V$_3$C$_2$ (010) surface in #63, 13.9 Å film; PET-OMat-S (machine-learned potential); surface energy 3.50 J/m2
Zr$_3$Ag$_5$ (110) surface in #123, 7.1 Å film; DFT (PBEsol); surface energy 1.43 J/m2